First-principles data

B3LYP predicts that ordered Cd0.2Zn0.8Te [I-4m2, no. 119] (+1.5% isotropic strain within the (001) plane) has a calculated min. direct gap of 1.787 eV. DFT-PBEsol predicts that In6WO12 [R-3, no. 148] (+3% isotropic strain within the (0001) plane) has a calculated min. direct gap of 2.002 eV. HSE06@PBE predicts that paraelectric lithium niobate has a calculated min. direct gap of 4.609 eV. Measurements on LiNbO3 (R3c) find a smallest direct gap of 4.0 eV (single crystal, 298 K, direct transition). GW (G0W0@PBE) predicts that tetragonal perovskite barium titanate has a calculated min. direct gap of 3.644 eV. Experiment gives BaTiO3 (P4mm) a smallest direct gap of 3.05 eV (298 K, optical absorption). HSE06@PBE gives CaSnO2 [R3m, no. 160] a calculated min. direct gap of 3.301 eV. HSE06@PBE gives CdGa2GeN4 [I-4, no. 82] (-1.5% isotropic strain within the (001) plane) a calculated min. direct gap of 2.135 eV. vdW-DF-cx predicts that Bi2O2Se (bismuth oxyselenide) [I4/mmm, no. 139] has a calculated min. direct gap of 1.471 eV. HSE06@PBE gives 1T-HfS2 [P-3m1] (-2% uniaxial strain along [1-100]) a calculated min. direct gap of 2.740 eV. DFT-PBEsol gives tetragonal Ruddlesden-Popper Sr3Hf2O7 (under 7.5 GPa) a calculated min. direct gap of 3.882 eV. DFT-HSE06 gives InAgSi2O6 [I-42m, no. 121] a calculated min. direct gap of 2.671 eV. GLLB-SC gives Ge3SSeTe [P3m1, no. 156] (-1.5% isotropic strain within the (11-20) plane) a calculated min. direct gap of 0.845 eV. revTPSS predicts that GeTiO3 [I4/m] (at 0.5 GPa) has a calculated min. direct gap of 1.825 eV.